Relaxed structures from a DFT study of a vacancy of Be in BeO (P63mc)

They can include metastable forms and reference structures, such as a clean host or a free molecule. Learned potentials proposed many of the starting structures, and made any amorphous part.

A periodic cell (Be111O112, net moment 2 μB), relaxed in HSE06:
223
Lattice="-1.3454 -11.6513 4.3706 -9.4176 -6.9908 -4.3706 9.4176 2.3303 -8.7411" pbc="T T T"
O -1.35 -5.435 -11.455
O 1.359 -5.429 -11.451
O 2.691 -3.105 -11.46
O 0.029 -7.751 -11.344
Be 0.006 -6.243 -10.923
Be 1.347 -3.879 -10.916
O -1.346 -13.209 -9.274
O 0 -10.876 -9.273
O 1.362 -8.553 -9.254
O -1.35 -8.548 -9.265
O -2.691 -6.214 -9.273
O 0.001 -6.196 -9.254
O 2.692 -6.214 -9.267
O 1.345 -3.879 -9.271
O 4.032 -3.886 -9.275
O 5.358 -1.554 -9.277
Be 0 -7.768 -8.759
Be 6.76 -0.801 -8.752
Be -1.348 -14.755 -8.734
Be -0.002 -12.425 -8.74
Be -1.346 -10.091 -8.745
Be 1.346 -10.097 -8.737
Be -2.684 -7.772 -8.746
Be 2.691 -7.772 -8.734
Be -4.034 -5.441 -8.743
Be -1.344 -5.437 -8.738
Be 1.343 -5.435 -8.734
Be 4.037 -5.437 -8.739
Be 2.692 -3.105 -8.741
Be 5.386 -3.105 -8.747
Be 4.036 -0.779 -8.742
O -1.346 -14.759 -7.089
O -2.693 -12.429 -7.09
O -0.003 -12.429 -7.09
O 2.686 -12.428 -7.092
O -4.038 -10.098 -7.091
O -1.347 -10.1 -7.088
O 1.344 -10.101 -7.086
O 4.034 -10.097 -7.09
O -5.383 -7.769 -7.09
O -2.693 -7.768 -7.089
O 0 -7.768 -7.091
O 2.694 -7.767 -7.084
O 5.383 -7.77 -7.088
O -4.039 -5.438 -7.092
O -1.349 -5.436 -7.087
O 1.349 -5.435 -7.084
O 4.039 -5.438 -7.088
O 6.728 -5.441 -7.088
O -0.001 -3.107 -7.09
O 2.692 -3.107 -7.089
O 5.383 -3.107 -7.092
O 8.076 -3.107 -7.092
O 4.035 -0.776 -7.089
O 6.73 -0.775 -7.092
Be -4.037 -13.205 -6.557
Be -1.347 -13.204 -6.555
Be 1.345 -13.202 -6.554
Be -5.378 -10.874 -6.566
Be -2.689 -10.874 -6.559
Be -0.002 -10.875 -6.557
Be 2.688 -10.876 -6.555
Be -4.033 -8.544 -6.559
Be -1.344 -8.544 -6.562
Be 1.343 -8.544 -6.559
Be 4.035 -8.546 -6.554
Be -5.38 -6.213 -6.558
Be -2.692 -6.216 -6.557
Be -0.001 -6.218 -6.563
Be 2.693 -6.214 -6.557
Be 5.384 -6.213 -6.557
Be -1.348 -3.886 -6.558
Be 1.347 -3.884 -6.56
Be 4.042 -3.882 -6.561
Be 6.735 -3.876 -6.563
Be 2.695 -1.553 -6.562
Be 5.394 -1.552 -6.564
Be 8.11 -1.532 -6.593
Be 6.727 0.764 -6.553
Be -2.691 -15.537 -6.549
O -5.384 -15.535 -4.905
O -2.694 -15.531 -4.903
O -6.731 -13.205 -4.906
O -4.041 -13.203 -4.905
O -1.349 -13.204 -4.905
O 1.338 -13.204 -4.904
O -5.385 -10.872 -4.906
O -2.694 -10.875 -4.906
O -0.003 -10.875 -4.904
O 2.686 -10.874 -4.905
O 5.376 -10.872 -4.908
O -6.723 -8.542 -4.9
O -4.036 -8.545 -4.905
O -1.346 -8.545 -4.906
O 1.345 -8.545 -4.905
O 4.035 -8.546 -4.902
O 6.725 -8.548 -4.905
O -5.381 -6.214 -4.904
O -2.693 -6.216 -4.908
O 0 -6.217 -4.912
O 2.693 -6.216 -4.905
O 5.381 -6.216 -4.904
O -1.347 -3.884 -4.908
O 1.344 -3.884 -4.905
O 4.037 -3.885 -4.907
O 6.726 -3.886 -4.905
O 2.692 -1.553 -4.91
O 5.381 -1.554 -4.906
Be -6.729 -14.771 -4.369
Be -4.038 -14.759 -4.37
Be -1.347 -14.758 -4.37
Be -5.382 -12.432 -4.365
Be -2.692 -12.428 -4.372
Be -0.002 -12.428 -4.372
Be -4.024 -10.093 -4.367
Be -1.344 -10.097 -4.373
Be 1.344 -10.099 -4.373
Be 4.028 -10.105 -4.37
Be -5.364 -7.758 -4.365
Be -2.686 -7.766 -4.371
Be -0.001 -7.769 -4.374
Be 2.688 -7.771 -4.373
Be 5.371 -7.763 -4.367
Be -4.032 -5.435 -4.368
Be -1.347 -5.441 -4.373
Be 1.343 -5.446 -4.387
Be 4.036 -5.437 -4.374
Be 6.727 -5.435 -4.372
Be -0.008 -3.112 -4.384
Be 2.696 -3.105 -4.388
Be 5.386 -3.106 -4.377
Be 4.041 -0.778 -4.376
Be -6.674 -10.053 -4.32
Be 6.656 -10.087 -4.329
Be -8.007 -7.744 -4.32
O -8.074 -17.091 -2.72
O -6.729 -14.759 -2.721
O -4.039 -14.758 -2.722
O -8.074 -12.434 -2.715
O -5.384 -12.428 -2.721
O -2.692 -12.429 -2.721
O -0.001 -12.429 -2.72
O -6.713 -10.091 -2.711
O -4.035 -10.1 -2.721
O -1.346 -10.1 -2.722
O 1.345 -10.099 -2.72
O 4.035 -10.099 -2.719
O -5.378 -7.766 -2.718
O -2.691 -7.772 -2.722
O 0 -7.771 -2.721
O 2.689 -7.768 -2.72
O 5.38 -7.767 -2.719
O -1.344 -5.451 -2.737
O -4.036 -5.437 -2.721
O 1.343 -5.44 -2.734
O 4.033 -5.436 -2.72
O -2.701 -3.1 -2.736
O 0.002 -3.106 -2.717
O 2.691 -3.105 -2.731
O 1.348 -0.779 -2.73
Be 1.334 -3.885 -2.269
Be -0.006 -1.563 -2.267
Be -8.076 -15.534 -2.186
Be -5.383 -15.537 -2.186
Be -9.429 -13.199 -2.183
Be -6.73 -13.205 -2.179
Be -4.039 -13.207 -2.188
Be -1.346 -13.206 -2.191
Be -8.094 -10.856 -2.182
Be -5.378 -10.877 -2.176
Be -2.689 -10.875 -2.188
Be 0 -10.875 -2.19
Be 2.691 -10.877 -2.188
Be -6.722 -8.541 -2.165
Be -4.032 -8.544 -2.182
Be -1.347 -8.546 -2.187
Be 1.343 -8.547 -2.187
Be 4.035 -8.549 -2.186
Be -5.377 -6.211 -2.181
Be -2.688 -6.214 -2.18
Be -0.01 -6.217 -2.189
Be 2.688 -6.218 -2.194
Be -4.035 -3.882 -2.179
Be 2.694 -1.552 -2.194
Be -1.367 -3.897 -2.149
O 1.511 -3.978 -0.593
O -1.446 -3.943 -0.593
O 0.002 -1.363 -0.593
O -9.417 -17.869 -0.534
O -8.074 -15.537 -0.535
O -5.384 -15.537 -0.539
O -6.726 -13.209 -0.533
O -4.039 -13.204 -0.541
O -1.346 -13.206 -0.536
O -5.378 -10.877 -0.531
O -2.691 -10.876 -0.537
O 0 -10.876 -0.537
O 2.69 -10.875 -0.534
O -4.039 -8.551 -0.533
O -1.347 -8.551 -0.536
O 1.344 -8.547 -0.534
O -2.702 -6.236 -0.536
O -0.001 -6.222 -0.538
Be -8.062 -17.079 0.006
Be -6.726 -14.759 0.002
Be -4.04 -14.759 -0.001
Be -5.383 -12.43 0.002
Be -2.699 -12.427 -0.015
Be 0.004 -12.427 -0.017
Be -4.037 -10.099 0.001
Be -1.347 -10.099 -0.003
Be 1.346 -10.1 -0.003
Be -2.693 -7.767 0
Be -0.01 -7.772 -0.001
Be 1.319 -5.505 0.041
Be -1.35 -5.398 -0.011
O -2.694 -12.43 1.637
O -1.346 -10.103 1.651
O -0.002 -7.77 1.651
Be -4.043 -13.213 2.183
Be -2.694 -10.875 2.178
Be 0.001 -10.873 2.177
Be -1.347 -8.543 2.184

A periodic cell (Be111O112, charge -1, net moment 1 μB), relaxed in HSE06:
223
Lattice="-1.3454 -11.6513 4.3706 -9.4176 -6.9908 -4.3706 9.4176 2.3303 -8.7411" pbc="T T T"
O -1.353 -5.427 -11.455
O 1.352 -5.427 -11.455
O 2.695 -3.101 -11.459
O -0.001 -7.768 -11.262
Be 0 -6.134 -10.943
Be 1.351 -3.876 -10.934
O -1.347 -13.197 -9.276
O 0 -10.874 -9.276
O -1.349 -8.547 -9.281
O 1.348 -8.546 -9.281
O -2.691 -6.216 -9.276
O -0.001 -6.211 -9.28
O 2.689 -6.215 -9.276
O 1.343 -3.882 -9.276
O 4.027 -3.888 -9.276
O 5.339 -1.555 -9.275
Be -1.346 -14.762 -8.752
Be 5.383 -3.106 -8.751
Be 6.749 -0.796 -8.765
Be 8.099 1.543 -8.765
Be 0 -12.43 -8.745
Be -1.346 -10.107 -8.745
Be 1.346 -10.107 -8.745
Be -2.699 -7.765 -8.744
Be 0 -7.768 -8.741
Be 2.698 -7.764 -8.744
Be -4.037 -5.441 -8.742
Be -1.353 -5.433 -8.742
Be 1.352 -5.433 -8.743
Be 4.037 -5.438 -8.744
Be 2.689 -3.106 -8.742
O -1.346 -14.755 -7.091
O -2.692 -12.427 -7.091
O -0.002 -12.427 -7.092
O 2.686 -12.425 -7.093
O -4.031 -10.096 -7.094
O -1.344 -10.097 -7.095
O 1.343 -10.096 -7.095
O 4.029 -10.095 -7.092
O -5.375 -7.765 -7.092
O -2.688 -7.768 -7.094
O -0.001 -7.767 -7.097
O 2.687 -7.766 -7.094
O 5.375 -7.766 -7.092
O -4.033 -5.439 -7.091
O -1.345 -5.437 -7.093
O 1.344 -5.436 -7.093
O 4.033 -5.437 -7.092
O 6.723 -5.446 -7.088
O -0.001 -3.107 -7.091
O 2.687 -3.107 -7.091
O 5.377 -3.109 -7.091
O 8.066 -3.119 -7.085
O 4.027 -0.776 -7.089
O 6.713 -0.777 -7.085
Be -2.698 -15.527 -6.563
Be -4.043 -13.202 -6.555
Be -1.347 -13.205 -6.559
Be 1.347 -13.202 -6.556
Be -2.693 -10.874 -6.557
Be 0 -10.875 -6.558
Be 2.693 -10.875 -6.557
Be -4.038 -8.545 -6.556
Be -1.346 -8.545 -6.557
Be 1.346 -8.544 -6.558
Be 4.036 -8.546 -6.556
Be -5.382 -6.216 -6.555
Be -2.69 -6.214 -6.554
Be -0.001 -6.211 -6.554
Be 2.689 -6.213 -6.555
Be 5.378 -6.217 -6.556
Be 4.033 -3.883 -6.556
Be 6.722 -3.894 -6.564
Be 2.686 -1.554 -6.553
Be 5.37 -1.553 -6.563
Be 8.002 -1.594 -6.574
Be 6.725 0.776 -6.565
Be -5.389 -10.87 -6.548
Be -1.344 -3.882 -6.547
Be 1.342 -3.881 -6.547
O -5.376 -15.546 -4.906
O -2.691 -15.535 -4.906
O -6.706 -13.241 -4.905
O -4.029 -13.208 -4.905
O -1.347 -13.205 -4.906
O 1.333 -13.204 -4.905
O -5.34 -10.875 -4.905
O -2.679 -10.875 -4.907
O 0 -10.874 -4.907
O 2.684 -10.871 -4.907
O 5.373 -10.87 -4.908
O -6.719 -8.54 -4.907
O -4.03 -8.542 -4.907
O -1.344 -8.544 -4.909
O 1.343 -8.544 -4.909
O 4.029 -8.541 -4.907
O 6.706 -8.508 -4.904
O -5.376 -6.211 -4.905
O -2.689 -6.214 -4.908
O 0 -6.216 -4.911
O 2.689 -6.214 -4.908
O 5.373 -6.205 -4.905
O -1.344 -3.884 -4.903
O 1.343 -3.884 -4.903
O 4.033 -3.882 -4.908
O 6.724 -3.884 -4.906
O 2.689 -1.554 -4.908
O 5.378 -1.554 -4.907
Be -6.724 -14.765 -4.374
Be -4.037 -14.759 -4.371
Be -1.347 -14.757 -4.37
Be -5.385 -12.427 -4.38
Be -2.691 -12.428 -4.371
Be -0.004 -12.428 -4.37
Be 2.683 -12.429 -4.374
Be -6.75 -10.116 -4.394
Be -4.029 -10.098 -4.374
Be -1.343 -10.097 -4.371
Be 1.346 -10.097 -4.372
Be 4.043 -10.102 -4.377
Be -8.1 -7.778 -4.394
Be -5.389 -7.772 -4.376
Be -2.691 -7.766 -4.37
Be -0.001 -7.764 -4.369
Be 2.689 -7.766 -4.37
Be 5.376 -7.761 -4.373
Be -4.033 -5.437 -4.367
Be -1.344 -5.434 -4.359
Be 1.342 -5.434 -4.359
Be 4.03 -5.433 -4.368
Be 6.723 -5.438 -4.373
Be -2.686 -3.108 -4.359
Be 2.685 -3.107 -4.359
Be 5.377 -3.108 -4.371
Be 1.342 -0.781 -4.358
Be 4.031 -0.779 -4.369
Be -0.001 -3.108 -4.331
O -8.068 -17.088 -2.722
O -6.723 -14.766 -2.719
O -4.035 -14.76 -2.72
O -8.067 -12.44 -2.714
O -5.379 -12.43 -2.721
O -2.69 -12.429 -2.72
O -0.004 -12.429 -2.72
O -6.714 -10.098 -2.714
O -4.028 -10.099 -2.719
O -1.344 -10.1 -2.721
O 1.344 -10.1 -2.722
O 4.033 -10.099 -2.721
O -5.379 -7.767 -2.72
O -2.69 -7.773 -2.723
O -0.001 -7.775 -2.723
O 2.689 -7.773 -2.723
O 5.375 -7.762 -2.718
O -1.344 -5.451 -2.728
O 1.343 -5.451 -2.728
O -4.035 -5.438 -2.719
O 4.034 -5.436 -2.72
O -2.701 -3.1 -2.727
O -0.001 -3.108 -2.698
O 2.701 -3.1 -2.727
O 1.356 -0.772 -2.727
Be -8.071 -15.538 -2.187
Be -5.379 -15.538 -2.183
Be -9.418 -13.208 -2.195
Be -6.722 -13.214 -2.193
Be -4.036 -13.206 -2.184
Be -1.347 -13.207 -2.176
Be -8.003 -10.915 -2.203
Be -5.372 -10.875 -2.192
Be -2.688 -10.876 -2.183
Be -0.001 -10.876 -2.183
Be 2.689 -10.875 -2.187
Be -6.725 -8.544 -2.194
Be -4.034 -8.545 -2.187
Be -1.345 -8.545 -2.185
Be 1.344 -8.544 -2.185
Be 4.033 -8.545 -2.187
Be -5.378 -6.213 -2.186
Be -2.684 -6.212 -2.178
Be -0.001 -6.208 -2.181
Be 2.682 -6.212 -2.178
Be -4.03 -3.88 -2.178
Be 2.684 -1.557 -2.181
Be -1.338 -3.88 -2.114
Be 1.337 -3.88 -2.114
Be 0 -1.563 -2.113
O -1.486 -3.965 -0.558
O 1.485 -3.965 -0.558
O -0.001 -1.393 -0.557
O -9.398 -17.829 -0.533
O -8.067 -15.526 -0.535
O -5.38 -15.536 -0.536
O -6.725 -13.205 -0.536
O -4.037 -13.205 -0.538
O -1.346 -13.208 -0.531
O -5.381 -10.877 -0.536
O -2.69 -10.877 -0.535
O 0 -10.877 -0.536
O 2.69 -10.877 -0.536
O -4.042 -8.555 -0.536
O -1.346 -8.552 -0.535
O 1.346 -8.552 -0.536
O -2.713 -6.25 -0.534
O -0.001 -6.224 -0.537
Be -8.068 -17.083 -0.003
Be -6.722 -14.758 0
Be -5.378 -12.431 0.001
Be -2.689 -12.433 0.012
Be -4.035 -10.103 0.001
Be -1.345 -10.102 0.004
Be 1.343 -10.1 0.001
Be -2.695 -7.775 -0.003
Be -0.001 -7.76 -0.006
Be -1.351 -5.41 -0.024
Be 1.349 -5.409 -0.024
O -2.703 -12.423 1.644
O -1.346 -10.1 1.652
O 0 -7.771 1.651
Be -4.03 -13.209 2.189
Be -2.692 -10.883 2.193
Be 0.001 -10.883 2.193
Be -1.346 -8.549 2.184

A periodic cell (Be111O112, charge -2), relaxed in HSE06:
223
Lattice="-1.3454 -11.6513 4.3706 -9.4176 -6.9908 -4.3706 9.4176 2.3303 -8.7411" pbc="T T T"
O -1.351 -5.432 -11.455
O 1.351 -5.431 -11.455
O 2.695 -3.103 -11.457
O 0 -7.768 -11.267
Be 0 -6.257 -10.954
Be 1.345 -3.897 -10.934
O -1.346 -13.196 -9.274
O 0.001 -10.873 -9.27
O -2.689 -6.217 -9.27
O 2.689 -6.215 -9.27
O 1.345 -3.878 -9.273
O 4.028 -3.888 -9.275
O 5.336 -1.555 -9.275
O -1.368 -8.559 -9.24
O 1.369 -8.558 -9.24
O 0 -6.188 -9.239
Be 0 -7.768 -8.787
Be 6.766 -0.798 -8.755
Be 8.11 1.53 -8.755
Be -1.345 -14.764 -8.75
Be 0.001 -12.422 -8.745
Be -1.348 -10.094 -8.742
Be 1.349 -10.093 -8.741
Be -2.688 -7.774 -8.741
Be 2.689 -7.773 -8.741
Be -4.03 -5.444 -8.743
Be -1.34 -5.438 -8.74
Be 1.34 -5.437 -8.741
Be 4.031 -5.441 -8.745
Be -0.001 -3.11 -8.743
Be 2.689 -3.108 -8.743
Be 5.387 -3.105 -8.75
Be 4.033 -0.778 -8.741
O -1.346 -14.757 -7.09
O -2.692 -12.429 -7.089
O -0.002 -12.429 -7.089
O 2.686 -12.426 -7.091
O -4.03 -10.096 -7.091
O -1.344 -10.104 -7.082
O 1.344 -10.103 -7.081
O 4.029 -10.094 -7.091
O -5.375 -7.763 -7.091
O -2.693 -7.765 -7.082
O 0 -7.768 -7.09
O 2.694 -7.764 -7.082
O 5.378 -7.765 -7.091
O -4.035 -5.437 -7.089
O -1.35 -5.433 -7.082
O 1.35 -5.433 -7.082
O 4.036 -5.436 -7.09
O 6.725 -5.444 -7.086
O 0 -3.106 -7.09
O 2.69 -3.105 -7.09
O 5.381 -3.108 -7.091
O 8.07 -3.116 -7.085
O 4.031 -0.776 -7.088
O 6.719 -0.776 -7.085
Be -2.69 -15.548 -6.563
Be -4.041 -13.205 -6.554
Be -1.347 -13.21 -6.559
Be 1.346 -13.206 -6.555
Be -2.691 -10.874 -6.554
Be 0.001 -10.876 -6.555
Be 2.692 -10.875 -6.554
Be -4.037 -8.544 -6.553
Be -1.341 -8.542 -6.564
Be 1.342 -8.542 -6.564
Be 4.037 -8.545 -6.553
Be -5.382 -6.215 -6.554
Be -2.691 -6.214 -6.553
Be 0 -6.217 -6.562
Be 2.692 -6.212 -6.553
Be 5.381 -6.214 -6.554
Be 4.04 -3.881 -6.558
Be 6.737 -3.877 -6.563
Be 2.692 -1.553 -6.554
Be 5.394 -1.549 -6.563
Be 8.11 -1.533 -6.584
Be 6.742 0.767 -6.566
Be -5.39 -10.868 -6.544
Be -1.345 -3.883 -6.548
Be 1.345 -3.883 -6.548
O -5.375 -15.547 -4.904
O -2.692 -15.531 -4.902
O -6.703 -13.245 -4.905
O -4.029 -13.208 -4.904
O -1.347 -13.204 -4.905
O 1.333 -13.203 -4.903
O -5.336 -10.875 -4.904
O -2.679 -10.875 -4.903
O 0.001 -10.875 -4.902
O 2.687 -10.872 -4.903
O 5.375 -10.871 -4.911
O -6.72 -8.54 -4.911
O -4.031 -8.542 -4.903
O -1.344 -8.545 -4.905
O 1.344 -8.544 -4.905
O 4.032 -8.542 -4.903
O 6.705 -8.504 -4.903
O -5.376 -6.211 -4.904
O -2.691 -6.215 -4.905
O 0 -6.217 -4.912
O 2.692 -6.214 -4.905
O 5.373 -6.205 -4.902
O -1.344 -3.882 -4.905
O 1.345 -3.882 -4.905
O 4.035 -3.883 -4.908
O 6.723 -3.887 -4.903
O 2.691 -1.552 -4.912
O 5.376 -1.555 -4.903
Be -6.723 -14.762 -4.371
Be -4.035 -14.76 -4.373
Be -5.389 -12.424 -4.379
Be -2.692 -12.428 -4.371
Be -0.003 -12.429 -4.37
Be -6.767 -10.118 -4.384
Be -4.033 -10.099 -4.37
Be -1.343 -10.096 -4.371
Be 1.349 -10.096 -4.371
Be 4.051 -10.106 -4.373
Be -8.11 -7.79 -4.384
Be -5.395 -7.775 -4.372
Be -2.692 -7.766 -4.369
Be 0 -7.765 -4.37
Be 2.691 -7.768 -4.369
Be 5.38 -7.763 -4.369
Be -4.034 -5.437 -4.365
Be -1.343 -5.436 -4.363
Be 1.343 -5.436 -4.363
Be 4.032 -5.432 -4.366
Be 6.725 -5.436 -4.373
Be -2.688 -3.106 -4.362
Be 2.688 -3.105 -4.362
Be 5.381 -3.106 -4.371
Be 1.345 -0.779 -4.361
Be 4.035 -0.78 -4.369
Be 0 -3.107 -4.334
O -8.067 -17.086 -2.721
O -6.724 -14.763 -2.717
O -4.036 -14.758 -2.72
O -8.07 -12.436 -2.714
O -5.381 -12.428 -2.721
O -2.69 -12.429 -2.72
O -0.003 -12.429 -2.719
O -6.719 -10.096 -2.714
O -4.031 -10.099 -2.717
O -1.344 -10.1 -2.72
O 1.345 -10.1 -2.72
O 4.035 -10.099 -2.719
O -5.379 -7.767 -2.718
O -2.691 -7.774 -2.721
O 0 -7.777 -2.722
O 2.691 -7.774 -2.721
O 5.377 -7.764 -2.715
O -1.344 -5.456 -2.737
O 1.344 -5.456 -2.737
O -4.035 -5.438 -2.718
O 4.035 -5.436 -2.718
O -2.706 -3.097 -2.737
O 0 -3.107 -2.709
O 2.706 -3.096 -2.737
O 1.361 -0.769 -2.737
Be -8.072 -15.533 -2.186
Be -5.382 -15.535 -2.184
Be -9.417 -13.19 -2.196
Be -6.737 -13.197 -2.192
Be -4.042 -13.203 -2.187
Be -1.347 -13.208 -2.178
Be -8.109 -10.854 -2.213
Be -5.394 -10.87 -2.192
Be -2.692 -10.874 -2.183
Be 0.001 -10.875 -2.183
Be 2.695 -10.876 -2.187
Be -6.74 -8.552 -2.196
Be -4.039 -8.545 -2.186
Be -1.345 -8.543 -2.183
Be 1.345 -8.544 -2.184
Be 4.037 -8.549 -2.186
Be -5.38 -6.215 -2.185
Be -2.682 -6.211 -2.174
Be 0 -6.206 -2.181
Be 2.681 -6.211 -2.174
Be -4.028 -3.879 -2.174
Be 2.683 -1.557 -2.18
Be -1.342 -3.882 -2.123
Be 1.342 -3.882 -2.123
Be 0 -1.557 -2.122
O -1.504 -3.976 -0.59
O 1.504 -3.976 -0.59
O 0 -1.37 -0.589
O -9.395 -17.825 -0.533
O -8.066 -15.525 -0.533
O -5.381 -15.537 -0.537
O -6.722 -13.208 -0.533
O -4.037 -13.204 -0.542
O -1.346 -13.205 -0.536
O -5.376 -10.877 -0.533
O -2.688 -10.874 -0.537
O 0.001 -10.874 -0.538
O 2.691 -10.876 -0.534
O -4.042 -8.555 -0.534
O -1.345 -8.552 -0.534
O 1.346 -8.551 -0.535
O -2.714 -6.254 -0.533
O 0 -6.224 -0.541
Be -8.071 -17.083 0
Be -6.723 -14.755 0.001
Be -5.381 -12.428 0
Be -2.691 -12.431 0.008
Be -4.038 -10.103 0.001
Be -1.344 -10.1 0.005
Be 1.345 -10.098 0.002
Be -2.695 -7.772 0.001
Be 0 -7.754 -0.002
Be -1.344 -5.394 -0.014
Be 1.344 -5.394 -0.014
O -2.707 -12.42 1.633
O -1.345 -10.099 1.652
O 0.001 -7.771 1.652
Be -4.029 -13.209 2.19
Be -2.692 -10.884 2.197
Be 0.001 -10.884 2.197
Be -1.344 -8.545 2.186
